With RPBE, we obtain for W self-diffusion along the Σ11 (113)[1-10] symmetric tilt grain boundary in bcc W (remark: the same calculation in r2SCAN missed its lab check) a formation energy of the W vacancy of 1.70 eV and a formation energy of the W self-interstitial of 1.49 eV.